Compound & Case & Functional & Remark & Hirshfeld charge of Co in the first product [e] \\
\hline
the gas-phase abstraction Co(tmeda)Cl2 + H → Co(CH3N(CH2)CH2CH2N(CH3)CH3)Cl2 + H2 & tmeda: tetramethylethylenediamine & ωB97X-D3(BJ) & spin-contaminated & 0.19 \\